Simulation summary

TM run on CoNi₄(110) surface in I4/m, no. 87, 3.9 Å thick finished: work function φ = 4.38 eV
HSE06 run on Pd₁₂CuSn₃ in P4/mmm, no. 123, Sn-site Ge (site 1 of 2), substituted fraction x = 1/6 finished: average DOS within approximately ±0.4 eV of the Fermi level = 0.433 states/eV per atom
PBEsol run on Ba₂AgSi, (11-20)-oriented slab, about 9 Å thick, orientation given in the ordered crystal's axes, with copper in place of the outermost silver finished: avg. NN distance r_NN = 2.786 angstrom, separation of the outermost nuclei along the surface normal = 6.841 angstrom, nearest-neighbor distance between a substituted site and the rest of the film = 2.347 angstrom
PBEsol run on BaSrGe₂N₄ in I-4, no. 82 finished: bulk elastic modulus = 114 GPa
PBEsol+DMFT run on CoAl₆Si₂ in P-62m, no. 189 finished: largest long-lived d-shell local moment in the paramagnetic state = 0.033 Bohr magnetons, instantaneous d-shell moment (maximum over sites) = 1.300 Bohr magnetons
HSE06 run on FePtPdNi(100) surface in I-4m2, no. 119, 5.7 Å thick finished: total magnetic moment per atom = 1.27 μB/atom
MACE-MPA-0 (machine-learned potential) run on Al8C3N4 in R-3m, In substituting for Al (next to 1 N), 1 in 24 finished: substitution energy E_sub = 2.46 eV
PBEsol run on LaBiTe in P4/nmm, no. 129, Te-site Se, substituted fraction x = 1/8 finished: substitution energy E_sub = -0.48 eV
HSE06 run on Cd₃ZnSTe₃ in R3m, no. 160 finished: formation energy from the elements = -0.61 eV atom⁻¹
PBEsol+D3 run on RbHgSbSe₃(001) surface in P2₁/c, no. 14, 12.6 Å thick (remark: doubtful: it includes the strain energy of another functional's geometry) finished: surface energy per unit area = 0.56 J/m²
SG4 run on Zr2TiAu in P4/mmm, neutral Zr vacancy, 32-atom cell, from the pure elements (remark: doubtful: it includes the strain energy of another functional's geometry) finished: ΔE_f = 2.60 eV
r2SCAN+D4 run on UB2C in Pmma, (001) surface, 8.1 Å film finished: work function φ = 4.49 eV
PBEsol run on Ti₃Mo₂Al₂C₃ in R3m, no. 160, neutral vacant Al site (next to 6 Al and 6 Ti), 40-atom supercell finished: average DOS within approximately ±0.4 eV of the Fermi level = 0.538 states/eV per atom
r²SCAN run on La₃Pd₆Zn₂Al(10-10) surface in P-3m1, no. 164, 14.7 Å thick finished: surface energy per unit area = 0.89 J/m²
HSE06 run on Mg2SeS in Fmm2 finished: computed energy gap = 3.82 eV
HSE06 run on Pb₁₀Mg₂Te₅Se₆S in I4mm, no. 107 finished: ρ = 7.451 g/cm^3, avg. NN distance r_NN = 2.963 angstrom, length of lattice vector a = 6.284 angstrom, lattice constant c = 36.85 angstrom, mean nearest-neighbour (NN) separation for sulfur = 2.488 angstrom, mean nearest-neighbour (NN) separation for tellurium = 2.968 angstrom
PBEsol+SOC run on CsUAuTe3 in Cmcm finished: total magnetic moment per atom = 0.28 μB/atom
PBEsol run on Sc₂GaAlN₄(010) surface in C2/m, no. 12, 7.7 Å thick finished: conduction band minimum below the vacuum level = 2.98 eV
PBEsol run on Ca₂NiO₄ in Fd-3m, no. 227 finished: total magnetic moment per atom = 0.57 μB/atom
rVV10 run on PdSnSe₄ in P2/m, no. 10, freestanding sheet, 1L finished: valence band maximum below the vacuum level = 5.74 eV
r²SCAN run on monoclinic La₂MnNiO₆(010) surface, 8.1 Å thick finished: conduction band minimum below the vacuum level = 4.48 eV
HISS run on Mo₂IrRh₅ in Amm2, no. 38 finished: average DOS within approximately ±0.4 eV of the Fermi level = 0.578 states/eV per atom
rVV10 run on CoSe (cobalt monoselenide) in P-3m1, no. 164, neutral H in an interstitial position, 36-site supercell, μ_Co at the Co-rich limit finished: ΔE_f = 0.53 eV
HSE06 run on B5P2AsSb2 in Imm2 finished: m_e* = 0.36 mₑ
PBEsol run on PtCu₂(10-10) surface in P-3m1, no. 164, 11.6 Å thick finished: average DOS within approximately ±0.2 eV of the Fermi level = 0.501 states/eV per atom
HSE06 run on Hf₂Zr₁₀AlGaSb₄ in Imm2, no. 44 finished: formation energy from the elements = -0.73 eV atom⁻¹
MGGAC run on Zr₃Sn, (001)-oriented slab, thickness ~10 Å, Al replacing the outermost Sn atoms finished: computed energy gap = 0.00 eV
rMS-RPBEl run on Ag₂Al₂STe₃ in C2, no. 5 finished: hole effective mass (harmonic mean over directions) = 0.340 mₑ
LDA (VWN) run on Li₉Mg₂CoO₃ in P-3m1, no. 164 finished: computed energy gap = 0.00 eV
MS0 run on Ti₃AuH₃ in Pm-3n, no. 223, Ti-site W, substituted fraction x = 1/12 finished: average DOS within approximately ±0.4 eV of the Fermi level = 0.470 states/eV per atom
r²SCAN run on Sr₂Rh₃Sb₄(001) surface in Fmmm, no. 69, 6.6 Å thick finished: work function φ = 3.70 eV
r2SCAN+SOC run on Nb₂MoAlC₂ in P3m1, no. 156, neutral vacant Nb site (site 4 of 4), 48-atom supercell, referenced to the pure elements (remark: doubtful: it includes the strain energy of another functional's geometry) finished: ΔE_f = 5.10 eV